DFT results

crystal	symmetry	case	method	remark	result
gaseous CoCl2(NMe3)	-	name: dichloro(trimethylamine)cobalt	ωB97M-V without VV10//ωB97X-D3(BJ)	not checked against measurements	orientationally averaged static electronic polarizability 15.1 Å^3
an isolated pair of neutral Mo and Tl atoms	-	lowest electronic state found, relative to the separate atoms	scalar-relativistic LDA	not checked against measurements	interaction energy at a separation of 0.9 Å 446.2 eV; interaction energy at a separation of 1 Å 279.0 eV
Σ33 (118)[1-10] STGB in FCC Cu	-	-	GGA-PBEsol	not checked against measurements; a lower structure may exist; may depend on the cell's size	separation energy 3.26 J m⁻²
NH2/NH-terminated amorphous Si3N4 (4.3 NH2/nm², 4.3 NH/nm²)	-	reaction N-H* + MoO2Br2 → N-MoO2Br* + HBr at a full inhibitor layer of acetic acid (bound by AcOH + NH2* → C2H3O2* + NH3; 4.3 per nm²), less one molecule per cell,, 1.16 nm² slab cell, gas phase at 10 Pa	transition-state theory on r2SCAN+rVV10	not checked against measurements; its edge-sharing tetrahedra may be unusually reactive; one patch of a glass that a learned potential made; the slab has a lower form; with estimated vibrations	log10 of the net rate per site in s⁻¹ at 250 °C, ignoring competing reactions 0.1; log10 of the net rate per site in s⁻¹ at 400 °C, ignoring competing reactions -0.1; log10 of the net rate per site in s⁻¹ at 550 °C, ignoring competing reactions -0.2
Cu solute atom at the Σ3 (111) symmetric tilt grain boundary about [1-10] in fcc Ir	-	area per solute atom of 0.77 nm²	r²SCAN	only its sign was checked against measurements	free-surface minus interface segregation energy per solute atom (Rice-Wang, negative = embrittling), with the most stable site on either fracture surface -0.11 eV; change in work of separation per unit area (solute at its most stable site on either fracture surface) -0.02 J m⁻²
amorphous WO3 with 4.1 OH/nm² (model of the native oxide on W)	-	reaction Mo(C6H6)2 → C12H11Mo* + H* (by C-H scission), 1.46 nm² periodic slab model	rev-vdW-DF2//r2SCAN+rVV10	not checked against measurements; a structure isn't fully relaxed; one patch of a glass that a learned potential made; the path was followed in a higher electronic state	ΔE_rxn (separated reactants → adsorbed products) -0.08 eV
Mo(110) surface carrying 10.7 adsorbed chlorine atoms per nm², with no termination before adsorption	-	reaction Cl(g) → Cl(surface), in-plane supercell area: 0.84 nm2	rev-vdW-DF2//r2SCAN+rVV10	r2SCAN+rVV10 missed its lab check	mean energy change of the reaction on going from zero to this coverage -3.92 eV
reaction Ti(C6H6)2* → Ti(cyclo[CCHCHCHCHCH])(C6H6)* + H* on Si-terminated C54-TiSi2(111) precovered with 15.4 Si per nm²	-	periodic surface cell of 1.82 square nanometres	harmonic transition-state theory on rev-vdW-DF2	this method missed its lab check on clean surfaces' barriers; the barrier may be too high, as the path starts above the reactants' lowest state; the layer is metastable; the barrier may be too low, as DFT didn't follow the whole path	reactive sticking coefficient at 300 °C (log10) -0.1
chd adsorbed on Mo/N-terminated β-Mo2N(001)	-	chd: 1,3-cyclohexadiene	detailed balance with unit sticking on rev-vdW-DF2	this method missed its lab check on binding energies	common logarithm of the desorption rate coefficient k_des in s⁻¹ at 200 °C -10.7; common logarithm of the desorption rate coefficient k_des in s⁻¹ at 300 °C -5.6; common logarithm of the desorption rate coefficient k_des in s⁻¹ at 400 °C -2.0
Y2Si2O7 with an amorphous structure	-	reaction Si-O + H2O → Si-OH + H-O of one molecule with one Si-O bond, at one 1.7 Å bond picked for a low product, with the attacked Si bonded to 4 O, and the leaving O to 2 Si and 1 Y at angles of 128° and 139° to the bond, at the transition state	r2SCAN+rVV10	a learned potential made the glass; other bonds change too; the highest of 3 saddles; the H passes by way of another atom	net Bader charge of the silicon atom under attack 3.20 e; net Bader charge on the departing O -1.56 e; partial charge (Bader) on the molecule's O -1.45 e; AIM charge on the hydrogen atom being transferred 0.64 e
amorphous In-Ga-Zn oxide (In:Ga:Zn = 1:3:2)	-	O atom (bonded to 3 In and 1 Ga; 3.87 Å from the defect) at an O vacancy (charge +2; the missing O was bonded to 1 In and 3 Ga; nearest metals Ga at 2.2 Å, In at 2.3 Å, Ga at 2.5 Å, Ga at 2.6 Å and Ga at 3.0 Å)	r²SCAN	not checked against measurements; a learned potential made the glass; without the cell's charged background, about 0.2 eV higher per unit of positive charge; with the core hole its sign may differ	initial-state ΔBE(O 1s) vs. the O mean in the defect-free film 0.23 eV; O 1s binding energy shift in the initial-state approximation, relative to the same atom without the defect 0.03 eV
ordered InAs0.25P0.75	P-43m, cubic	Ru interstitial defect, ordered phase of the alloy, optimal growth conditions for incorporation, Ru chemical potential -0.78 eV relative to its elemental reference	r2SCAN+rVV10 with HSE06 band edges	a lower state may be missing; an unsure finite-size correction; not checked against measurements	defect formation energy ΔHD,q (q = +4, EF = EV) 3.68 eV; defect formation energy ΔHD,q (q = +3, EF = EV) 3.29 eV
the gas-phase insertion SiH2(CH3)2 + SiH2 → CH3SiH(CH3)SiH3	-	-	ωB97X-D3(BJ)	-	molar reaction entropy ΔrS at T = 298 K and p = 1 bar -141.4 J/(mol K); ΣZPE(products) − ΣZPE(reactants) 14.0 kJ/mol
gas-phase reaction W(NtBu)2(OiPr)2 → W(NtBu)2(OH)(OiPr) + propene	-	-	transition-state theory on r2SCAN-D4//PBE0-D3(BJ)	not checked against measurements	log10 of the first-order rate coefficient at the high-pressure limit, in s⁻¹, at 200 °C -11.4; log10 of the first-order rate coefficient at the high-pressure limit, in s⁻¹, at 300 °C -7.0; log10 of the first-order rate coefficient at the high-pressure limit, in s⁻¹, at 400 °C -3.8
intermediate of the gas-phase reaction MoCl5 + Si(NH2)3 → MoCl4 + SiCl(NH2)3	-	triplet, with both the old and the new bonds, off the path; second reactant: a molecular model of a K centre, which is a threefold Si with an unpaired electron; surface modeled: silicon nitride	PBE0-D3(BJ)//ωB97X-D3(BJ)	not checked against measurements	H − H(separated reactants) at 298 K -286.2 kJ/mol
wurtzite AlN containing 16.7 at.% scandium relative to total cations	-	(0001) film, 0% biaxial strain, one Al40Sc8N48 SQS	r²SCAN	the same calculation in r2SCAN+rVV10 missed its lab check	electromechanical coupling coefficient k_t² 11.8 %
AuAl	P21/m, monoclinic	-	LAK	not checked against measurements	G/A (ballistic) across (001) 0.637 ×10¹⁵ S/m²; G/A (ballistic) across (100) 0.411 ×10¹⁵ S/m²; G/A (ballistic) across (010) 0.480 ×10¹⁵ S/m²; G/A (ballistic) across (110) 0.494 ×10¹⁵ S/m²; G/A (ballistic) across (101) 0.559 ×10¹⁵ S/m²; G/A (ballistic) across (011) 0.548 ×10¹⁵ S/m²
antipolar orthorhombic (Pbca) HfO2 with Lu on 3.12% of the cation sites and Ta on 3.12% of the cation sites	-	stress-free, one quasi-random Hf30LuTaO64 cell	r²SCAN	not checked against measurements	E − E_Pca2_1 -16.1 meV per formula unit
bromellite (BeO)	-	H interstitial defect, charge state +1, free-carrier scattering neglected, defect concentration 1 × 10²⁰ cm⁻³, directionally averaged	r2SCAN + T-matrix and Boltzmann transport	this method missed its lab check on dopants that give free carriers; the defect's scattering is probably a little low; rough, as an atom is too loosely held to be harmonic	κ_lat at 300 K with defect-induced IFC changes alone (defect mass set to zero) 162 W m⁻¹ K⁻¹
CH3-terminated amorphous SiO2 (4.1 Si-CH3 nm⁻²)	-	C atom (in a molecule with no bond to the surface; bonded to 3 F and C; one of 2 alike) of intact adsorbed hexafluoroacetylacetone (enol), adsorbed at an areal density of 0.69/nm²	HSE06 ΔSCF on r2SCAN+rVV10 geometries	its lab check passed, but had no case like this; one small patch, and a learned potential made the glass; at best metastable, as a reacted form is lower	C 1s core ionization energy (relative to the vacuum level of the surface with no adsorbate, calibrated using one experimental peak) 297.88 eV
HfBe2	P6/mmm, hexagonal	r²SCAN geometry	HSE	the lattice has imaginary phonons at 295 K in one or more functionals	G/A (ballistic) across (0001) 0.894 ×10¹⁵ S/m²; G/A (ballistic) across (10-10) 0.743 ×10¹⁵ S/m²; G/A (ballistic) across (11-20) 0.757 ×10¹⁵ S/m²; G/A (ballistic) across (10-11) 0.875 ×10¹⁵ S/m²
gas-phase dissociative ionization e⁻ + Ir(acac)(CO) → Ir(CO) + acac⁺ (rearranged) + 2 e⁻	-	acac: acetylacetonato	ωB97M-V//ωB97X-D3(BJ)	not checked against measurements	thermochemical threshold at 0 K 11.79 eV
hydroxyl-covered monoclinic HfO2(-111) with OH densities of 2.3 nm⁻² (terminal) and 2.3 nm⁻² (bridging)	-	C atom (in C13H17HfO; bonded to 3 H and O) of the adsorbed product of the step O-H* + Hf(MeCp)2Me(OMe) → O-Hf(MeCp)2(OMe)* + CH4, adsorbed at an areal density of 0.76/nm²	PBEsol ΔSCF on r2SCAN+rVV10 geometries	its lab check passed, but had no case like this; the product may have lower forms	C 1s core ionization energy (relative to the vacuum level of the surface with no adsorbate, calibrated using one experimental peak) 291.19 eV
1T-HfS2	P-3m1, trigonal	Zn interstitial defect	r2SCAN+rVV10 with HSE06 band edges + a hydrogenic model with r2SCAN's band mass	a lower state may be missing	transition level ε(+2/+1) measured from the VBM 1.76 eV; transition level ε(+2/+1) measured down from the CBM 0.10 eV; transition level ε(+1/0) measured from the VBM 1.83 eV; donor ionization energy (+1/0) 0.02 eV
180° DW on (010) in o-ZrO2 (Pca21)	-	with the tetragonal pattern reversed and the polar layers shifted by half a cell, at +1% biaxial strain across the polar axis	LDA on r2SCAN+rVV10 geometries	not checked against measurements	γDW 250.8 mJ/m²; barrier for the whole wall to move one step, with oxygen staying in its cation tetrahedron 401.9 mJ/m²
non-crystalline SiO2 with 1 mol of OH per 6 mol of Si (simulation cell Si36O75H6)	-	reaction Si-OH + H2 → Si-H + H2O of one molecule with one Si-OH bond, at one 1.62 Å bond picked for a low transition state, with the attacked Si bonded to 4 O, and the leaving O to 1 H and 1 Si at an angle of 118° to the bond, at the transition state	r2SCAN+rVV10	the glass is a bond-switching model	net Bader charge of the silicon atom under attack 3.20 e; net Bader charge on the departing O -1.42 e; atoms-in-molecules (AIM) net charge of the molecule's attacking hydrogen -0.57 e; AIM charge on the hydrogen atom being transferred 0.55 e
oxygen interstitial defect in a-In-Zn-O, In/Zn = 1/5	-	at a site where it rests at charge 0 as a peroxide ion, with O bonded to Zn at 1.99 Å, In at 2.21 Å, and O bonded to Zn at 2.03 Å, In at 2.20 Å, In at 2.47 Å	r²SCAN	a learned potential made the glass; not checked against measurements, and a related check on crystals missed; one site in one model	transition level ε(0/−2) measured from the VBM 0.45 eV
AlH2 adsorbed on W(110)	-	-	optB88-vdW//rev-vdW-DF2	the same calculation in rev-vdW-DF2 missed its lab check; some starts fell apart, so it may be short-lived	E_f relative to Al(s) and H2(g) -1.60 eV
single Cl adatom on 1L-WSe2	-	-	transition-state theory on PBEsol	the same calculation in r2SCAN+rVV10 missed its lab check on barriers; the prefactor is assumed, and may be tenfold off; only a scale, as the barrier is under 3 kT	Γ_hop per path in the easiest direction at 25 °C 8.9e+11 s⁻¹; Γ_hop per path in the easiest direction at 100 °C 1.6e+12 s⁻¹; Γ_hop per path in the easiest direction at 250 °C 3.6e+12 s⁻¹; Γ_hop per path in the easiest direction at 400 °C 5.9e+12 s⁻¹
two-atom system of uncharged Mg and Ag in free space	-	lowest-lying state found, measured from the free-atom dissociation limit	scalar-relativistic Hartree-Fock	not checked against measurements	interaction energy at a separation of 0.2 Å 10236.4 eV; interaction energy at a separation of 0.25 Å 6283.8 eV; interaction energy at a separation of 0.3 Å 4132.4 eV; interaction energy at a separation of 0.35 Å 2880.9 eV; interaction energy at a separation of 0.4 Å 2065.2 eV; interaction energy at a separation of 0.45 Å 1487.9 eV
amorphous In-Zn oxide (In:Zn = 2:1)	-	In atom (bonded to 6 O; 3.56 Å from the defect) at an O vacancy holding two H (charge +2; as one H on metal and a hydroxyl; the missing O was bonded to 4 In; nearest metals In at 2.1 Å, In at 2.2 Å, In at 2.7 Å, In at 3.1 Å and In at 3.5 Å)	LAK on r2SCAN geometries	such values missed their lab check, which had only other elements; a learned potential made the glass	quadrupole coupling constant C_Q of ¹¹⁵In -62 MHz
the reaction CH3* → CH2* + H* on Si-terminated Mo3Si(110)	-	-	rev-vdW-DF2	this method missed its lab check	forward activation barrier from the adsorbed reactant 0.87 eV